Computed values

Crystal, Symmetry, Case, Functional, Remark, Result
β-Si3N4(0001) with 6.0 F and 6.0 NH per nm², -, "surface F atom (bonded to Si, and to Hf of the adsorbate; level with the adsorbate-free surface's top heavy atom) beside intact adsorbed HfBr4, coverage 0.67 per nm²", r2SCAN on r2SCAN+rVV10 geometries, -, "initial-state Bader charge of F (no core hole) -0.88 e; final-state Bader charge of F, including the core-hole charge -0.09 e"
"bare, unpassivated (0001) surface of the α polymorph of Al2O3", -, "F atom (bonded to C, and to Al of the surface) of intact adsorbed CH3F, surface coverage 0.73 nm⁻²", r2SCAN on r2SCAN+rVV10 geometries, -, initial-state Bader charge of F (no core hole) -0.71 e
bare m-HfO2(001) surface, -, "F atom (bonded to Mo; F-Mo 1.81 Å; one of 2 alike) of intact adsorbed MoF6, surface coverage 0.95 nm⁻²", r2SCAN on r2SCAN+rVV10 geometries, "the surface is metastable, as it has a lower form; partly dissociated, with a bond stretched by over 18%; at best metastable, as a reacted form is lower; a bond of the surface opens; less sure, as electrons probably drifted into a level that the hole pulls down", "final-state Bader charge of F, including the core-hole charge 0.06 e; Bader electrons gained by the adsorbate upon core-hole creation (overestimates the charge transfer) 0.35"
diniobium nitride, "P-31m, no. 162", "F interstitial, a further low-energy site, F surrounded by 6 Nb and 2 N, offset 2.17 Å from the closest undisplaced Nb position", r2SCAN, -, F Bader charge -0.89 e; Bader atomic volume of fluorine 8.2 Å3
AlN(0001) with 0.75 F per top-layer Al atom, -, "surface F atom (bonded to Al, and to Al of the adsorbate; 0.1 Å below the adsorbate-free surface's top heavy atom) beside intact adsorbed AlMe3, surface coverage 1.00 nm⁻²", r2SCAN on r2SCAN+rVV10 geometries, the slab has an unscreened polarization field; a bond of the surface opens, "initial-state Bader charge of F (no core hole) -0.89 e; final-state Bader charge of F, including the core-hole charge -0.07 e"
clean GaN(10-10), -, "F atom (in F3S; bonded to S; F-S 1.67 Å) of reacted SF6 (split into F3S (on N), F (on N) and 2 × F (on Ga)), surface coverage 1.01 nm⁻²", r2SCAN on r2SCAN+rVV10 geometries, other products may be lower, "initial-state Bader charge of F (no core hole) -0.63 e; final-state Bader charge of F, including the core-hole charge 0.06 e; Bader electrons gained by the adsorbate upon core-hole creation (overestimates the charge transfer) 0.37"
monoclinic ZrO2, P21/c, "Y on Zr's site next to interstitial F, charge -2, atom: F with 2 Zr at 2.22 to 2.28 Å, 7 O at 2.35 to 2.78 Å and 1 Y at 2.43 Å, part of the defect", r2SCAN, -, ground-state partial charge on fluorine from Bader analysis -0.81 e